Simulation summary

At the r²SCAN level, an In atom (bonded to 5 O; 3.04 Å from the defect) at interstitial H (charge -1; as a hydroxyl; nearest metals Ga at 2.5 Å, Zn at 2.7 Å, In at 3.0 Å, In at 3.2 Å and Zn at 3.6 Å) in glassy InGaZnO4 (remark: not checked against measurements; a learned potential made the glass; metals trap two of the electrons, and in HSE06 such forms are almost never as stable as charge +1; includes a lasting rearrangement of the glass; without the cell's charged background, about 0.2 eV higher per unit of positive charge; with the core hole its sign may differ) shows an In 1s binding energy shift without final-state effects, relative to the In average in the defect-free film of 0.17 eV and an initial-state In 1s core-level shift (CLS) from the same atom's binding energy in the pristine structure of 0.04 eV.